Simulation summary

crystal & system & theory & remark & N_contacts/A for Ti(film)–Ir(electrode) [per nm²] & shortest Ti(film)–Ir(electrode) distance [Å] & ⟨d⟩ of Ti(film)–Ir(electrode) contacts [Å] \\
\hline
T-phase (P4mm) PbZr0.5Ti0.5O3 (001) layer between two grounded Ir (001) contacts & 17 cation planes thick, ending in (Zr,Ti)O2, ordered alloy, fcc Ir strained to fit the film, abrupt single-domain model, at the interface that the polarization points away from & r2SCAN+rVV10 & not checked against measurements & 12.6 & 3.10 & 3.10 \\